DFT results

When ZnMnLa2C [#123] is calculated with r²SCAN, the interband ε2 (3 eV) is 9.1 and the interband ε2 (5 eV) is 6.7. We ran HSE06 on K2Fe(SO4)2·6H2O [#14] and found that its sizes of the largest moments within atomic spheres (Fe) is 3.47 μB. We ran r²SCAN on Ti3O [#149] and found that its mean Bader basin volume (Ti) is 14.7 Å³ and its mean Bader basin volume (O) is 10.0 Å³. When AlCoV2 [#139] is calculated with r²SCAN, the bulk modulus is 181 GPa. We ran r²SCAN on AuScSnSeS2 [Cmcm] and found that its field gradient Vzz (Sc) is 1.96 ×10²¹ V/m², its field gradient's asymmetry (Sc) is 0.21, its quadrupole coupling size (Sc) is 10.4 MHz, its highest NQR line (Sc) is 2.23 MHz, its field gradient Vzz (Sn) is 19.3 ×10²¹ V/m² and its field gradient's asymmetry (Sn) is 0.40. When NiLi2Cl5 [#63] is calculated with r2SCAN+U+rVV10, the mean electron mass is 1.60 electron masses. We ran r²SCAN on ErRhB4 [Pbam] and found that its bulk modulus is 227 GPa. When TaZr2 [#12] is calculated with r²SCAN, the width of hyperbolic range is 0.00 eV and the mean interband ε2 from 800 to 2500 nm is 58.